Crystal & Space group & Case & Method & Remark & Result \\
\hline
ordered Sc$_{0.25}$Ga$_{0.5}$Al$_{0.25}$N & P2/m, monoclinic & lattice fixed to that of ScIn$_{2}$AlN$_{4}$ & DFT-PBEsol & - & mean NN distance 2.144 Å; average of the 6 shortest interatomic distances from the Ga site 2.237 Å \\
Cl$_{3}$F & Cmc2$_{1}$, orthorhombic & - & HSE06+D3 & - & computed min. direct gap 4.577 eV \\
scheelite-type calcium tungstate & - & +2% strain along [001], no Poisson relaxation & DFT-PBEsol & - & computed min. direct gap 4.109 eV \\
Au$_{3}$Mg$_{2}$Sb & P-3m1, trigonal & - & DFT-HSE06 & without LO-TO splitting & highest Γ-point phonon frequency 235 cm⁻¹ \\
KTlSn2Br6 & R3 & - & DFT-PBEsol & - & wavenumber of the lowest-lying optical phonon at the Brillouin zone centre (negative if imaginary) 33.64 cm⁻¹ \\
Zn$_{2}$RuLa$_{3}$ & P4/mmm, tetragonal & - & DFT-PBEsol & - & atomic volume 24.0 Å^3/atom \\
GaPt$_{2}$Sc & P6$_{3}$/mmc, hexagonal & - & PET-OMat-S (machine-learned potential) & - & Hill-averaged shear modulus G$_{H}$ 47.13 GPa; E$_{Hill}$ 127.5 GPa; stiffness matrix element C11 217.5 GPa; stiffness matrix element C12 119.5 GPa; stiffness matrix element C13 102.6 GPa; stiffness matrix element C33 218.2 GPa \\
Al$_{3}$BP$_{4}$ & Pmm2, orthorhombic & - & MGGAC & - & computed VBM–CBM gap 1.74 eV \\